Simulation summary

- Ti vacancy in a stack of monoclinic HfO2(001) between TiN(111) electrodes, in the outermost electrode layer at interface 1, site coordinated by 1 Hf, 3 N and 1 O, areal density 6.3×10¹³ cm⁻²: LAK (remark: one site in one model; the defect moves or rebonds away from this site; only its sign was checked against measurements) change in n-type Schottky barrier height, ΔSBH_n (positive with rising EWF) 0.26 eV